DFT results

Compound; Space group; Case; Theory; Remark; Result
F adatom on bcc Mo(110), one per surface cell; -; surface unit cell of area 112 Å²; LAK + Boltzmann transport; the same calculation in r2SCAN missed its lab check; "diffusivity of surface scattering, 1 - p (0 if perfectly specular) 0.261; ⟨Δρ·d⟩ per surface, average over current directions, thick film 2.84 μΩ cm nm; dρ/d(1/t) per surface in the thick-film limit, J ∥ [001] 3.26 μΩ cm nm; dρ/d(1/t) per surface in the thick-film limit, J ∥ [1-10] 2.42 μΩ cm nm; σ_diff per defect 18.8 Å²; added resistivity × thickness versus the clean surface, scaled to one defect per nm² 2.05 μΩ cm nm"
O(2×2)/Ru(0001) surface with hcp-site O at 1/4 ML coverage; -; "Cl atom (in Cl3OW; bonded to W) of reacted WOCl4 (split into Cl3OW (on O and Ru) and Cl (on Ru)), surface coverage 0.99 nm⁻²"; RPBE ΔSCF on r2SCAN+rVV10 geometries; "its lab check passed, but had no case like this; other products may be lower"; Cl 2p3/2 binding energy (referenced to the Fermi level, calibrated to one measured line) 197.97 eV
a-InGaZnO4 model prepared by cooling at 3 K/ps; -; "Zn atom (neighbours O at 1.87, 1.92 and 2.01 Å; H at 1.65 Å; nearest metal Zn at 2.87 Å; 1.65 Å from the defect) at an O vacancy holding two H (charge 0; as two H on metals; the missing O was bonded to 2 In, 1 Ga and 1 Zn; nearest metals Ga at 1.7 Å, Zn at 2.0 Å, In at 2.2 Å, In at 2.6 Å and Zn at 3.3 Å)"; HSE06 on r2SCAN geometries; "such values missed their lab check; a learned potential made the glass"; "⁶⁷Zn quadrupole coupling C_Q (eQV_zz/h) -22.8 MHz; electric field gradient asymmetry parameter 0.75"
gas-phase reaction Mo(NtBu)2(NH2)2 → Mo(NtBu)2(NH2) + NH2; -; -; a collision-limit estimate on ωB97M(2)//PBE0-D3(BJ); not checked against measurements; "upper bound on log10(k∞/s⁻¹) at 200 °C -20.6; upper bound on log10(k∞/s⁻¹) at 300 °C -13.8; upper bound on log10(k∞/s⁻¹) at 400 °C -9.0"
one HF molecule on free-standing monolayer 1H-WSe2 with two Se vacancies, one in each face and as close as they can be; -; -; HSE06-D3(BJ) on r2SCAN+rVV10 geometries; "r2SCAN+rVV10 missed its lab check on the few such cases measured; one such state, which may not be the lowest"; energy relative to the free gas (dissociated and chemisorbed) -0.66 eV
methylated a-SiO2 representing SiOCH, with surface densities of 2.8 nm⁻² for Si-CH3 and 1.4 nm⁻² for OH; -; "reaction C4H12NSi* + NH3 → C4H14N2Si + H* at a full inhibitor layer of bis(dimethylamino)dimethylsilane (bound by SiMe2(NMe2)2 + H* → SiC4H12N* + C2H7N; 0.7 per nm²), in-plane cell area 1.45 nm², pressure of the gas 10 Pa"; transition-state theory on rev-vdW-DF2//r2SCAN+rVV10; "r2SCAN+rVV10 missed its lab check on layers' densities and losses; one patch of a glass that a learned potential made; the slab may have a lower form"; "lg(r_net / s⁻¹) per site, competing pathways excluded, T = 150 °C -13.7; lg(r_net / s⁻¹) per site, competing pathways excluded, T = 250 °C -11.1; lg(r_net / s⁻¹) per site, competing pathways excluded, T = 350 °C -9.3; lg(r_net / s⁻¹) per site, competing pathways excluded, T = 450 °C -8.0"
a-Al2O3 slab with 7.2 surface OH per nm²; -; "reaction C6H6N* + H2O → aniline + OH* at a full inhibitor layer of aniline (bound by aniline + OH* → C6H6N* + H2O; 4.5 per nm²), cell footprint 1.11 nm²"; rev-vdW-DF2//r2SCAN+rVV10; "r2SCAN+rVV10 missed its lab check on layers' densities and losses; a higher saddle may lie on the way; one patch of a glass that a learned potential made; the slab has a lower form"; "activation barrier relative to the adsorbed state 1.23 eV; TS energy relative to separated reactants 0.37 eV"
gas-phase reaction SiMe(NMe2)3 + HF → SiF(NMe2)3 + CH4; -; -; PBE0-D3(BJ); "not checked against measurements; the barrier from the reactants' complex may be much higher"; "H_TS − ΣH(separated reactants) at 298 K, one step 142.3 kJ mol⁻¹; entropy of the transition state relative to the separated reactants at 298 K and 1 bar, single step -163 J/(mol K)"
the gas-phase reaction AuMe3(vtms) → AuMe3 + SiMe3(vinyl); -; vtms: vinyltrimethylsilane; a collision-limit estimate on r2SCAN-D4//PBE0-D3(BJ); not checked against measurements; "upper bound on log10(k∞/s⁻¹) at 200 °C 10.5; upper bound on log10(k∞/s⁻¹) at 300 °C 12.1"
freestanding anatase (I41/amd) TiO2 (101) slab with 4 cation layers; -; in-plane lattice: relaxed, reference area: as cut, surfaces: bare; r2SCAN+rVV10; "the same calculation in HSE06 missed its lab check; the k-mesh can miss a band edge"; depth of the bulk valence band maximum below the average of the two surface vacuum levels 7.69 eV
rhombohedral InGaZnO4 (R3m) with Si substituting for 11.1% of the Zn (1.4×10²¹ dopants per cm³); -; layered Ga/Zn ordering, periodically repeated neutral impurities, r2SCAN lattice of the pure host crystal, spin-orbit coupling not included; HSE06 on r2SCAN geometries; not checked against measurements; "electron Fermi energy (E_F − E_c) from the unperturbed host band structure at the same carrier concentration 1.896 eV; DOS(E_F) of the pristine host under equivalent rigid-band electron doping 3e+21 per eV per cm³"
bare Cu(111); -; reaction MoOCl4 → MoOCl3* + Cl*, 0.88 nm² cell; r2SCAN+rVV10; -; "d_TS(Mo–Cl) of the bond cleaved in the reaction 2.92 Å; lower bound on the saddle-point imaginary frequency 119 cm^-1; ΔZPE‡ relative to the separated reactants -0.02 eV"
the aqueous cleavage of the Si-O bond of Si(OSiH3)(OH)2-OSiH3 (a cluster model of SiO2) by HF; -; 1 further explicit water, etchant at 1 mol/L, associative path; r2SCAN-D4/SMD//B3LYP-D4; this method missed its lab check; "activation free energy at 25 °C (largest rise from the reactants or any earlier minimum) 70.0 kJ mol⁻¹; common logarithm of the transition-state theory (TST) rate per bond per second in 1 molar etchant at 25 °C 0.5"
β-Si3N4(0001) with NH2 and NH coverages of 6.0 and 6.0 nm⁻²; -; "band of the rock of CH3 bonded to N (mixed with the Hf-N stretch of N bonded to two C and Hf; the 4th highest in wavenumber of 4 such; one mode per cell) at the reacting site after the step N-H* + HfCp(NMe2)3 → N-Hf(C5H5)(NMe2)2* + HNMe2, cell covering 1.5 square nanometres"; rev-vdW-DF2; "such values missed their lab check in r2SCAN+rVV10; the product may have lower forms; less sure, as it couples to atoms that were held"; band position (harmonic approximation) 527 cm^-1
tetragonal hafnium nickel arsenide HfNi4As2; P42/mnm; r2SCAN lattice parameters and atomic positions; LAK + Boltzmann transport with a constant mean free path; not checked against measurements; "orbital MR (B ⊥ I, Bλ = 100 T nm, three-axis average) 1.8 %; orbital MR (B ⊥ I, Bλ = 1000 T nm, three-axis average) 42 %; longitudinal Lorentz-force magnetoresistance Δρ/ρ_0 (three-axis mean, B × mean free path = 100 T nm) 0.84 %; longitudinal Lorentz-force magnetoresistance Δρ/ρ_0 (three-axis mean, B × mean free path = 1000 T nm) 15 %"
gaseous GaMe2(OPh); -; name: dimethyl(phenoxo)gallium; ωB97X-D3(BJ); -; zero-point energy correction 4.560 eV